Computed values

| compound | symmetry | system | method | remark | site energy for substitution of a step-edge Co atom [eV] | site energy of the solute embedded in the lower terrace in place of a top-layer cobalt atom at the step foot [eV] | site energy as a step-attached adatom (extra Co atom referenced to the bulk) [eV] | terrace adatom site energy E_site (bulk reference for the extra host Co atom) [eV] |
|---|---|---|---|---|---|---|---|---|
| Co | Fm-3m | solute Si on the (111) surface, unreconstructed, with the B step (close-packed, with a triangular microfacet), on the vicinal (332) surface with terraces 11.3 Å wide, one Si per 7.3 Å of step, relative to Si in place of a top-layer Co atom in the terrace's middle | r²SCAN+rVV10 on rescaled PBEsol geometries | not checked against measurements | -0.23 | 0.50 | 0.28 | 1.33 |